DFT results

Y_Hf–V_O pair at the 180° domain wall lying in the (100) plane of the polar o-phase (Pca2₁) of HfO2, with the tetragonal pattern kept and the polar layers in register, charge +1, defect at (0, 0, 0) and (0.25, -0.25, 0.25) of the non-polar parent's cell, 3-fold O site, one defect per 51 Å² of wall
functional: PBEsol on r²SCAN+rVV10 geometries
remark: not checked against measurements; the defect changes its form as the wall passes; uncorrected for its images' field, which can attract the wall
magnitude of ΔE between the domains on either side of the wall: 0.134 eV

a vacancy of O at the 180° domain wall on (100) in polar orthorhombic (Pca21) HfO2, with the tetragonal pattern reversed and the polar layers in register, charge +1, defect at (0.25, 0.75, 0.25) of the non-polar parent's cell, 3-fold O site, one defect per 51 Å² of wall
functional: HSE06 on r²SCAN+rVV10 geometries
remark: not checked against measurements; uncorrected for its images' field, which can attract the wall
magnitude of ΔE between the domains on either side of the wall: 0.002 eV

La_Hf–V_O pair at the 180° domain wall lying in the (010) plane of the polar o-phase (Pca2₁) of Hf0.5Zr0.5O2, with the tetragonal pattern kept and the polar layers in register, cations ordered in planes that alternate along c, charge +1, defect at (0, 0, 0) and (-0.25, -0.25, -0.25) of the non-polar parent's cell, 3-fold O site, one defect per 53 Å² of wall
functional: PBEsol on r²SCAN+rVV10 geometries
remark: not checked against measurements; the defect's form is only metastable; uncorrected for its images' field, which can attract the wall; the defect changes its form as the wall passes
magnitude of ΔE between the domains on either side of the wall: 0.269 eV

N-for-O substitution at the (100)-plane 180° ferroelectric domain wall in o-phase (Pca2_1) HfO2, with the tetragonal pattern kept and the polar layers in register, charge -1, defect at (0.25, 0.75, 0.25) of the non-polar parent's cell, 3-fold O site, one defect per 51 Å² of wall
functional: HSE06 on r²SCAN+rVV10 geometries
remark: not checked against measurements; uncorrected for its images' field, which can attract the wall
magnitude of ΔE between the domains on either side of the wall: 0.001 eV

Y_Hf–V_O pair at the 180° domain wall lying in the (100) plane of the polar o-phase (Pca2₁) of Hf0.5Zr0.5O2, with the tetragonal pattern reversed and the polar layers in register, cations ordered in planes that alternate along c, charge +1, defect at (0, 0, 0) and (-0.25, -0.25, 0.25) of the non-polar parent's cell, 3-fold O site, one defect per 51 Å² of wall
functional: r²SCAN on r²SCAN+rVV10 geometries
remark: not checked against measurements; uncorrected for its images' field, which can attract the wall
magnitude of ΔE between the domains on either side of the wall: 0.008 eV

Y_Zr–V_O pair at the 180° domain wall lying in the (100) plane of the polar o-phase (Pca2₁) of ZrO2, with the tetragonal pattern reversed and the polar layers in register, charge +1, defect at (0, 0, 0) and (0.25, -0.25, 0.25) of the non-polar parent's cell, 3-fold O site, one defect per 51 Å² of wall
functional: LDA on r²SCAN+rVV10 geometries
remark: not checked against measurements; the defect changes its form as the wall passes; uncorrected for its images' field, which can attract the wall
magnitude of ΔE between the domains on either side of the wall: 0.005 eV

V_O point defect at the 180° DW on (100) in o-ZrO2 (Pca2_1), with the tetragonal pattern kept and the polar layers in register, charge 0, defect at (0.25, 0.75, 0.25) of the non-polar parent's cell, 3-fold O site, one defect per 51 Å² of wall
functional: HSE06 on r²SCAN+rVV10 geometries
remark: not checked against measurements
magnitude of ΔE between the domains on either side of the wall: 0.003 eV

Al in place of Hf paired with a vacancy of O at the 180° domain wall on (010) in polar orthorhombic (Pca21) HfO2, with the tetragonal pattern kept and the polar layers in register, charge +1, defect at (0, 0, 0) and (-0.25, -0.25, -0.25) of the non-polar parent's cell, 3-fold O site, one defect per 53 Å² of wall
functional: r²SCAN on r²SCAN+rVV10 geometries
remark: not checked against measurements; the defect partly reverses its neighbours; uncorrected for its images' field, which can attract the wall
magnitude of ΔE between the domains on either side of the wall: 0.649 eV

La_Hf–V_O pair at the 180° domain wall lying in the (100) plane of the polar o-phase (Pca2₁) of HfO2, with the tetragonal pattern reversed and the polar layers in register, charge +1, defect at (0, 0, 0) and (-0.25, -0.25, -0.25) of the non-polar parent's cell, 3-fold O site, one defect per 51 Å² of wall
functional: LDA on r²SCAN+rVV10 geometries
remark: not checked against measurements; the defect changes its form as the wall passes; uncorrected for its images' field, which can attract the wall
magnitude of ΔE between the domains on either side of the wall: 1.577 eV

Al_Hf–V_O pair at the 180° domain wall lying in the (100) plane of the polar o-phase (Pca2₁) of Hf0.5Zr0.5O2, with the tetragonal pattern reversed and the polar layers in register, cations ordered in planes that alternate along c, charge +1, defect at (0, 0, 0) and (-0.25, -0.25, -0.25) of the non-polar parent's cell, 3-fold O site, one defect per 51 Å² of wall
functional: HSE06 on r²SCAN+rVV10 geometries
remark: not checked against measurements; the defect changes its form as the wall passes; the defect's form is only metastable; uncorrected for its images' field, which can attract the wall
magnitude of ΔE between the domains on either side of the wall: 0.227 eV

Al_Zr–V_O pair at the 180° domain wall lying in the (100) plane of the polar o-phase (Pca2₁) of ZrO2, with the tetragonal pattern reversed and the polar layers in register, charge +1, defect at (0, 0, 0) and (0.25, -0.25, 0.25) of the non-polar parent's cell, 3-fold O site, one defect per 51 Å² of wall
functional: HSE06 on r²SCAN+rVV10 geometries
remark: not checked against measurements; the defect changes its form as the wall passes; uncorrected for its images' field, which can attract the wall
magnitude of ΔE between the domains on either side of the wall: 0.007 eV

W in place of Hf at the 180° domain wall on (010) in polar orthorhombic (Pca21) Hf0.5Zr0.5O2, with the tetragonal pattern kept and the polar layers in register, cations ordered in planes that alternate along c, charge +2, defect at (0, 0, 0) of the non-polar parent's cell, one defect per 53 Å² of wall
functional: PBEsol on r²SCAN+rVV10 geometries
remark: not checked against measurements; uncorrected for its images' field, which can attract the wall
magnitude of ΔE between the domains on either side of the wall: 0.000 eV

interstitial O at the 180° domain wall on (010) in polar orthorhombic (Pca21) Hf0.5Zr0.5O2, with the tetragonal pattern reversed and the polar layers in register, which is locally Pbca, cations ordered in planes that alternate along c, charge -2, defect at (0.5, 0, 1) of the non-polar parent's cell, one defect per 53 Å² of wall
functional: HSE06 on r²SCAN+rVV10 geometries
remark: not checked against measurements; the defect partly reverses its neighbours; the defect changes its form as the wall passes; uncorrected for its images' field, which can attract the wall
magnitude of ΔE between the domains on either side of the wall: 0.001 eV

Si-for-Hf substitution at the (100)-plane 180° ferroelectric domain wall in o-phase (Pca2_1) HfO2, with the tetragonal pattern kept and the polar layers in register, charge 0, defect at (0, 0, 0) of the non-polar parent's cell, one defect per 51 Å² of wall
functional: r²SCAN on r²SCAN+rVV10 geometries
remark: not checked against measurements
magnitude of ΔE between the domains on either side of the wall: 0.007 eV

Si-for-Hf substitution at the (100)-plane 180° ferroelectric domain wall in o-phase (Pca2_1) Hf0.5Zr0.5O2, with the tetragonal pattern kept and the polar layers in register, cations ordered in planes that alternate along c, charge 0, defect at (0, 0, 0) of the non-polar parent's cell, one defect per 51 Å² of wall
functional: HSE06 on r²SCAN+rVV10 geometries
remark: not checked against measurements; the defect partly reverses its neighbours
magnitude of ΔE between the domains on either side of the wall: 0.008 eV

S_N at the 180° (10-10) domain wall in wurtzite AlN, the zigzag inversion boundary IDB*, charge +1, one defect per 93 Å² of wall
functional: PBEsol on r²SCAN+rVV10 geometries
remark: not checked against measurements; uncorrected for its images' field, which can attract the wall
magnitude of ΔE between the domains on either side of the wall: 0.000 eV

Ce-for-Hf substitution at the (100)-plane 180° ferroelectric domain wall in o-phase (Pca2_1) HfO2, with the tetragonal pattern kept and the polar layers in register, charge 0, defect at (0, 0, 0) of the non-polar parent's cell, one defect per 51 Å² of wall
functional: PBEsol on r²SCAN+rVV10 geometries
remark: not checked against measurements
magnitude of ΔE between the domains on either side of the wall: 0.004 eV

La_Zr–V_O pair at the 180° domain wall lying in the (100) plane of the polar o-phase (Pca2₁) of ZrO2, with the tetragonal pattern kept and the polar layers in register, charge +1, defect at (0, 0, 0) and (0.25, -0.25, 0.25) of the non-polar parent's cell, 3-fold O site, one defect per 51 Å² of wall
functional: LDA on r²SCAN+rVV10 geometries
remark: not checked against measurements; the defect changes its form as the wall passes; the defect's form is only metastable; uncorrected for its images' field, which can attract the wall
magnitude of ΔE between the domains on either side of the wall: 0.483 eV